Calculations on Ir1 O4 W1 in I4_1md (ε_[100] = +1.6%, uniaxial) with vdW-DF-cx yield a near-Fermi-level density of states (DOS, window half-width ≈ 0.4 eV) of 0.495 states/eV per atom.
With DFT-HSE06, we obtain for Au8Sn3 in C2/m a near-Fermi-level density of states (DOS, window half-width ≈ 0.4 eV) of 0.273 states/eV per atom.
Calculations on CoNiCu3 in Cm (+5.4% shear strain between [001] and [010]) with DFT-r2SCAN yield a near-Fermi-level density of states (DOS, window half-width ≈ 0.4 eV) of 0.567 states/eV per atom, a spin polarisation in the vicinity of the Fermi level of -49.30 % and a largest on-site spin moment of 1.967 Bohr magnetons.
Calculations on Ag10 Al1 Cd1 in C2/m with LAK yield a near-Fermi-level density of states (DOS, window half-width ≈ 0.4 eV) of 0.262 states/eV per atom.
Calculations on Cu1 In1 Se2 in R-3m with vdW-DF-C09 yield a near-Fermi-level density of states (DOS, window half-width ≈ 0.4 eV) of 0.434 states/eV per atom.
With BEEF-vdW, we obtain for ordered Ba0.25Sr0.25Ca0.5ZnGe in C2/m a near-Fermi-level density of states (DOS, window half-width ≈ 0.4 eV) of 0.246 states/eV per atom.
Calculations on Fe13Ge3 in Pm-3m (-1.5% uniaxial strain along [111]) with DFT-r2SCAN yield a near-Fermi-level density of states (DOS, window half-width ≈ 0.4 eV) of 0.665 states/eV per atom, a spin polarisation in the vicinity of the Fermi level of -41.40 % and a largest on-site spin moment of 2.746 Bohr magnetons.
Calculations on ordered WZrSe1.5Te2.5 in P3m1 with rev-vdW-DF2 yield a near-Fermi-level density of states (DOS, window half-width ≈ 0.4 eV) of 0.432 states/eV per atom.
With SCAN+rVV10, we obtain for Re1 S7 Te1 W3 in P3m1 (remark: doubtful) a near-Fermi-level density of states (DOS, window half-width ≈ 0.4 eV) of 0.265 states/eV per atom, a spin polarisation in the vicinity of the Fermi level of 18.44 % and a largest on-site spin moment of 0.511 Bohr magnetons.
Calculations on Ga in R-3m (biaxially strained by -1.5% in the (0001) plane) with BEEF-vdW yield a near-Fermi-level density of states (DOS, window half-width ≈ 0.4 eV) of 0.324 states/eV per atom and an avg. in-plane stress (+ = tension) of -1.271 GPa.
Calculations on C7 Ta3 V2 W2 in R3m with DFT-PBEsol yield a near-Fermi-level density of states (DOS, window half-width ≈ 0.4 eV) of 0.452 states/eV per atom.
With DFT-PBEsol, we obtain for Cu1 O6 Sr1 Te1 in P-31c (biaxially strained by +1.6% in the (0001) plane) a near-Fermi-level density of states (DOS, window half-width ≈ 0.4 eV) of 0.509 states/eV per atom, an energy relative to the unstrained structure of 4.449 meV/atom and an avg. in-plane stress (+ = tension) of 3.465 GPa.